Calculations on ScPd (010) (Cmcm, no. 63) (9.8 Å slab) with DFT (r2SCAN) yield a mean nearest-neighbor separation of 2.728 Å, a film thickness (nucleus to nucleus) of 7.385 Å and a shortest nearest-neighbor distance of 2.702 Å.